Computed values

At the LDA level, Zn2AuAl (#123) (using the Ag2AuAl cell parameters) (remark: doubtful) shows a Fermi velocity averaged over the Fermi surface of 10.60 10⁵ m/s.
At the N12 level, Zn4Sb2S (#139) shows a volume per atom of 22 Å³ per atom.